DFT results

| Compound | Case | Functional | Remark | Harmonic frequency ω [cm⁻¹] |
|---|---|---|---|---|
| HfO2 (amorphous, surface OH: 6.7 nm⁻²) | loss peak (mostly the O-H stretch of weakly hydrogen-bonded OH bonded to two Hf; the higher in wavenumber of 2 such) in the infrared difference spectrum (after less before, reacting groups only, field normal to the surface, 20 cm-1 line width) of the step O-H* + O-HfCl3* → (O)2HfCl2* + HCl (earlier: HfCl4 binds at O-H and loses Cl as HCl), simulation cell of 1.2 nm² | r2SCAN+rVV10 | such values missed their lab check in r2SCAN+rVV10; one small patch, and a learned potential made the glass; the product may have lower forms | 3750 |